## an O vacancy holding one H in amorphous In-Zn oxide (In:Zn = 1:3), charge +1, with H bonded to Zn at 1.61 Å, Zn at 1.66 Å, and 2.66 Å from the nearest O
DFT (r2SCAN) results
remark: a learned potential made the glass; this method's wavenumbers just missed their lab check
highest harmonic wavenumber of H: 1878 cm-1
H Bader charge: -0.44 e

## O vacancy filled by one H in amorphous In-Ga-Zn oxide, In:Ga:Zn atomic ratio 1:3:6, defect charge -1, H bridging Zn and In at 1.67 and 1.90 Å respectively, H to nearest O 2.52 Å
DFT (r2SCAN) results
remark: a learned potential made the glass; this method's wavenumbers just missed their lab check
highest harmonic wavenumber of H: 1582 cm-1
H Bader charge: -0.44 e

## H-occupied O vacancy in amorphous In-Zn oxide with In:Zn = 5:1, q = +1, H–In = 1.90 and 1.91 Å, nearest O at 2.42 Å from H
DFT (r2SCAN) results
remark: a learned potential made the glass; this method's wavenumbers just missed their lab check
highest harmonic wavenumber of H: 1330 cm-1
H Bader charge: -0.44 e

## interstitial H in amorphous InGaZnO4 (cooled at 270 K/ps), charge -1, with H bonded to In at 1.89 Å, In at 1.93 Å, and 2.42 Å from the nearest O
DFT (r2SCAN) results
remark: a learned potential made the glass; this method's wavenumbers just missed their lab check
highest harmonic wavenumber of H: 1392 cm-1
H Bader charge: -0.42 e

## a-In-Zn-O (In:Zn = 1:1) containing an H_i defect, defect charge -1, H bridging In and Zn at 1.80 and 1.90 Å respectively, H to nearest O 2.70 Å
DFT (r2SCAN) results
remark: a learned potential made the glass; this method's wavenumbers just missed their lab check
highest harmonic wavenumber of H: 1536 cm-1
H Bader charge: -0.40 e

## interstitial H in amorphous In-Ga-Zn oxide (In:Ga:Zn = 1:4:1), charge -1, with H bonded to In at 1.85 Å, Ga at 1.86 Å, and 2.35 Å from the nearest O
DFT (r2SCAN) results
remark: a learned potential made the glass; this method's wavenumbers just missed their lab check
highest harmonic wavenumber of H: 1532 cm-1
H Bader charge: -0.48 e

## an O vacancy holding one H in amorphous In-Zn oxide (In:Zn = 2:1), charge +1, with H bonded to In at 1.98 Å, In at 2.13 Å, and 2.60 Å from the nearest O
DFT (r2SCAN) results
remark: a learned potential made the glass; this method's wavenumbers just missed their lab check
highest harmonic wavenumber of H: 1174 cm-1
H Bader charge: -0.50 e

## interstitial H in amorphous In-Ga-Zn-O with an In:Ga:Zn atomic ratio of 1:3:2, defect charge -1, H bridging Zn and In at 1.60 and 1.90 Å respectively, H to nearest O 2.43 Å
DFT (r2SCAN) results
remark: a learned potential made the glass; this method's wavenumbers just missed their lab check
highest harmonic wavenumber of H: 1768 cm-1
H Bader charge: -0.43 e

## H-occupied O vacancy in amorphous Sn-Zn oxide with Sn:Zn = 1:2, q = +1, H–Sn = 1.86 and 2.11 Å, nearest O at 2.57 Å from H
DFT (r2SCAN) results
remark: a learned potential made the glass; this method's wavenumbers just missed their lab check
highest harmonic wavenumber of H: 1404 cm-1
H Bader charge: -0.46 e

## a-In-Ga-O (In:Ga = 1:2) containing an H_i defect, H sitting 1.55 Å from the Ga it is bonded to, first O neighbour of H at 2.35 Å, defect in the -1 charge state
DFT (r2SCAN) results
remark: a learned potential made the glass; this method's wavenumbers just missed their lab check
highest harmonic wavenumber of H: 1991 cm-1
H Bader charge: -0.42 e

## a-In-Ga-O (In:Ga = 1:5) containing an H_i defect, H sitting 1.53 Å from the Ga it is bonded to, first O neighbour of H at 2.34 Å, defect in the -1 charge state
DFT (r2SCAN) results
remark: a learned potential made the glass; this method's wavenumbers just missed their lab check
highest harmonic wavenumber of H: 2066 cm-1
H Bader charge: -0.36 e

## interstitial H in amorphous Ga2O3, charge -1, with H bonded to Ga at 1.59 Å, and 2.52 Å from the nearest O
DFT (r2SCAN) results
remark: a learned potential made the glass; this method's wavenumbers just missed their lab check
highest harmonic wavenumber of H: 1758 cm-1
H Bader charge: -0.45 e

## interstitial H in amorphous In-Ga-Zn-O with an In:Ga:Zn atomic ratio of 4:2:3, defect charge -1, H bridging Zn and In at 1.67 and 1.97 Å respectively, H to nearest O 2.48 Å
DFT (r2SCAN) results
remark: a learned potential made the glass; this method's wavenumbers just missed their lab check
highest harmonic wavenumber of H: 1375 cm-1
H Bader charge: -0.42 e

## interstitial H in amorphous In-Ga-Zn oxide (In:Ga:Zn = 4:1:1), charge -1, with H bonded to In at 1.75 Å, In at 2.05 Å, and 2.25 Å from the nearest O
DFT (r2SCAN) results
remark: a learned potential made the glass; this method's wavenumbers just missed their lab check
highest harmonic wavenumber of H: 1720 cm-1
H Bader charge: -0.38 e

## O vacancy filled by one H in amorphous In-Ga-Zn oxide, In:Ga:Zn atomic ratio 10:1:1, H sitting 1.73 Å from the In it is bonded to, first O neighbour of H at 2.56 Å, defect in the +1 charge state
DFT (r2SCAN) results
remark: a learned potential made the glass; this method's wavenumbers just missed their lab check
highest harmonic wavenumber of H: 1743 cm-1
H Bader charge: -0.31 e

## an O vacancy holding one H in amorphous In-Ga-Zn oxide (In:Ga:Zn = 2:1:1), charge +1, with H bonded to Ga at 1.60 Å, In at 2.21 Å, and 2.82 Å from the nearest O
DFT (r2SCAN) results
remark: a learned potential made the glass; this method's wavenumbers just missed their lab check
highest harmonic wavenumber of H: 1711 cm-1
H Bader charge: -0.43 e

## interstitial H in amorphous In-Ga-Zn-O with an In:Ga:Zn atomic ratio of 3:1:1, q = -1, H–In = 1.86 and 2.12 Å, nearest O at 2.46 Å from H
DFT (r2SCAN) results
remark: a learned potential made the glass; this method's wavenumbers just missed their lab check
highest harmonic wavenumber of H: 1330 cm-1
H Bader charge: -0.44 e

## H-occupied O vacancy in amorphous In-W oxide with In:W = 14:1, charge state +1, H–In bond lengths 1.98, 2.08 and 2.15 Å, nearest H–O distance 2.54 Å
DFT (r2SCAN) results
remark: a learned potential made the glass; this method's wavenumbers just missed their lab check
highest harmonic wavenumber of H: 1237 cm-1
H Bader charge: -0.50 e

## O vacancy filled by one H in amorphous In-Ga-Zn oxide, In:Ga:Zn atomic ratio 1:2:1, H sitting 1.53 Å from the Ga it is bonded to, first O neighbour of H at 2.55 Å, defect in the -1 charge state
DFT (r2SCAN) results
remark: a learned potential made the glass; this method's wavenumbers just missed their lab check
highest harmonic wavenumber of H: 2030 cm-1
H Bader charge: -0.40 e

## a-In-Zn-O (In:Zn = 1:2) containing an H_i defect, defect charge -1, H bridging Zn and In at 1.60 and 1.96 Å respectively, H to nearest O 2.39 Å
DFT (r2SCAN) results
remark: a learned potential made the glass; this method's wavenumbers just missed their lab check
highest harmonic wavenumber of H: 1771 cm-1
H Bader charge: -0.44 e

## O vacancy filled by one H in amorphous In-Ga-Zn oxide, In:Ga:Zn atomic ratio 1:1:2, charge state -1, H–Zn bond lengths 1.67, 1.87 and 2.01 Å, nearest H–O distance 2.46 Å
DFT (r2SCAN) results
remark: a learned potential made the glass; this method's wavenumbers just missed their lab check
highest harmonic wavenumber of H: 1426 cm-1
H Bader charge: -0.46 e

## a-In-Ga-O (In:Ga = 2:1) containing an H_i defect, q = -1, H–In = 1.93 and 1.94 Å, nearest O at 2.42 Å from H
DFT (r2SCAN) results
remark: a learned potential made the glass; this method's wavenumbers just missed their lab check
highest harmonic wavenumber of H: 1518 cm-1
H Bader charge: -0.50 e

## an O vacancy holding one H in amorphous In-Sn-Zn oxide (In:Sn:Zn = 3:1:2), charge -1, with H bonded to Sn at 1.82 Å, In at 2.24 Å, and 2.69 Å from the nearest O
DFT (r2SCAN) results
remark: a learned potential made the glass; this method's wavenumbers just missed their lab check
highest harmonic wavenumber of H: 1454 cm-1
H Bader charge: -0.48 e

## interstitial H in amorphous Ga-Zn oxide (Ga:Zn = 1:2), charge -1, with H bonded to Zn at 1.64 Å, Zn at 1.70 Å, and 2.65 Å from the nearest O
DFT (r2SCAN) results
remark: a learned potential made the glass; this method's wavenumbers just missed their lab check
highest harmonic wavenumber of H: 1593 cm-1
H Bader charge: -0.42 e